Computed values

With r²SCAN+rVV10, we obtain for charge-compensated Ga-doped tetragonal Hf$_{0.5}$Zr$_{0.5}$O$_2$ (P42/nmc) with Ga on 12.5% of cation sites and vacancies on 3.12% of O sites (on a (111) polar-phase template at 0% epitaxial strain, in its own energetically favored orientation, one Hf$_{14}$Zr$_{14}$Ga$_4$O$_{62}$ quasirandom configuration) (remark: not checked against measurements; the tetragonal cell is distorted, and is tetragonal only on average) an orientationally averaged ε$_∞$ of 4.77.
With B2GP-PLYP-D3(BJ)//ωB97X-D3(BJ), we obtain for the reaction Si$_2$H$_5$Cl(g) + e⁻ → SiH$_2$ClSiH$_2$(g) + H⁻(g) (parent molecule: chlorodisilane) (remark: not checked against measurements) a 0 K thermochemical limit for the reaction of 3.16 eV.